Computed values

Pd₅B₂ (palladium boride) (C2/c, No. 15), (110) surface / DFT-r2SCAN / work function 4.57 eV
Pd₅Sb₃ (palladium antimonide) (C2/c, No. 15), (110) surface / DFT-r2SCAN / work function 4.70 eV
MoNiB (Pnma), (013) surface, no spin / DFT-r2SCAN / work function 4.72 eV
intermetallic Mn₂Ga₅ (P4/mbm, No. 127), (210) surface / DFT-r2SCAN / work function 4.40 eV
LiCu2Se2 (P-421m), (100) surface / DFT-r2SCAN / work function 4.41 eV
Hf₃Mo₂Si₄ (hafnium molybdenum silicide) (P2₁2₁2₁, No. 19), (031) surface / DFT-r2SCAN / work function 4.25 eV
Ti₂NbN₄ (titanium niobium nitride) (Cmmm, No. 65), (110) surface / DFT-PBEsol / work function 1.92 eV
intermetallic LiFe₂Ir₄Ga (I4₁/amd, No. 141), (211) surface / DFT-r2SCAN / work function 4.37 eV
Co₂Ge (cobalt germanide) (Pnma, No. 62), (001) surface / DFT-r2SCAN / work function 4.64 eV
C₂NTi₆ (P4₂/mnm, No. 136), (110) surface / DFT-r2SCAN / work function 3.51 eV
Nb₃S₄ (niobium sulfide) (Pnnm, No. 58), (011) surface / r2SCAN+rVV10 / work function 4.64 eV
BiAlS₂ (bismuth aluminum sulfide) (P2/c, No. 13), (101) surface / DFT-r2SCAN / work function 4.68 eV